Simulation summary

| Compound | Symmetry | System | Functional | Remark | Result |
|---|---|---|---|---|---|
| CrRu2ZnCd | Pmmn | - | GGA-PBEsol | - | crystal density 9.987 g/cc; average nearest-neighbor distance 2.564 Å; length of lattice vector a 2.847 Å; unit cell dimension b 17.82 Å; c-axis lattice parameter 5.660 Å; average of the 14 shortest interatomic distances from the Cd site 2.986 Å |
| MnGe3S2Te2 | R-3m | - | revTPSS | - | magnetic moment per atom 0.6 Bohr magnetons per atom |
| PtAg3Ga4 | R3 | - | GGA-PBEsol | - | heat of formation -0.2 eV/atom |
| C22H14N2 | P21/c | at 1 GPa | HSE06+D3 | doubtful | directionally averaged hole effective mass (harmonic mean) 2.106 mₑ |
| C23H11F5O2S2 | P-1 | at 0.5 GPa | HSE06+D3(BJ) | doubtful: the cell isn't fully relaxed; without LO-TO splitting | highest Γ-point phonon frequency 3296 cm^-1 |
| Ti6RhCu | I4/mmm, no. 139 | - | rVV10 | - | electronic density of states near the Fermi level (within about 0.2 eV) 0.982 states/eV per atom |
| ScNiAl2 | Cmcm, no. 63 | +3.6% uniaxial strain along [100] | GGA-PBEsol | - | mean atomic volume 16 Å³/atom |
| Ca2Al3Ga5 | Amm2 | +3% biaxial strain in the (010) plane | r²SCAN | - | electronic density of states near the Fermi level (within about 0.2 eV) 0.208 states/eV per atom; direction-averaged in-plane stress σip (positive for tension) 3.275 GPa |
| LaPd5Al4 | P4/mmm, no. 123 | - | r²SCAN | - | elastic modulus C33 240.4 GPa; elastic modulus C44 64.27 GPa; polycrystalline Poisson's ratio ν (Hill average) 0.336 |
| nickel(II) telluride (NiTe) | I4/m, no. 87 | - | optB88-vdW | - | electronic density of states near the Fermi level (within about 0.2 eV) 0.684 states/eV per atom |
| CaTiSeO6 | P312, no. 149 | - | GGA-PBEsol | - | mean atomic volume 12 Å³/atom |
| W3Se2Te4 | P-6m2, no. 187 | - | HSE | - | calculated Eg (direct) 0.752 eV |